Simulation summary

Within r²SCAN+SOC, electron carriers in Ba3Mg2Cu2Sb4 (P-3m1) (remark: The undoped crystal's own electrons and holes change the coefficient by 10 μV/K or more up to 10¹⁸ per cm³ at 300 K, up to 10¹⁹ at 600 K and up to 10²⁰ at 900 K, and the second set's often at heavier doping and lower temperature too. Those values, of which some even have their sign reversed, hang on the gap, and on giving electrons and holes the same relaxation time. r2SCAN usually makes a gap too narrow. HSE06 gives these bands a gap of 0.56 eV) is found to have a Seebeck coefficient α for a doping density of 1e+18/cm³ at 300 K of -544 μV K⁻¹, a Seebeck coefficient α for a doping density of 1e+19/cm³ at 300 K of -370 μV K⁻¹, a Seebeck coefficient α for a doping density of 1e+20/cm³ at 300 K of -192 μV K⁻¹ and a Seebeck coefficient α for a doping density of 1e+21/cm³ at 300 K of -61 μV K⁻¹.
Hole transport in baddeleyite (ZrO2) was studied in HSE06+SOC, where its Seebeck coefficient α for a doping density of 1e+18/cm³ at 300 K equals 680 μV K⁻¹, its Seebeck coefficient α for a doping density of 1e+19/cm³ at 300 K equals 482 μV K⁻¹, its Seebeck coefficient α for a doping density of 1e+20/cm³ at 300 K equals 287 μV K⁻¹ and its Seebeck coefficient α for a doping density of 1e+21/cm³ at 300 K equals 103 μV K⁻¹.
Within HSE06+SOC, electrons in elpasolite Cs2NaYF6 (Fm-3m) is found to have a Seebeck coefficient α for a doping density of 1e+18/cm³ at 300 K of -392 μV K⁻¹, a Seebeck coefficient α for a doping density of 1e+19/cm³ at 300 K of -202 μV K⁻¹ and a Seebeck coefficient α for a doping density of 1e+20/cm³ at 300 K of -63 μV K⁻¹.
Electron carriers in Cs2PtC2 (P-3m1) was studied in HSE06+SOC, where its Seebeck coefficient α for a doping density of 1e+18/cm³ at 300 K equals -420 μV K⁻¹, its Seebeck coefficient α for a doping density of 1e+19/cm³ at 300 K equals -229 μV K⁻¹, its Seebeck coefficient α for a doping density of 1e+20/cm³ at 300 K equals -97 μV K⁻¹ and its Seebeck coefficient α for a doping density of 1e+21/cm³ at 300 K equals -54 μV K⁻¹.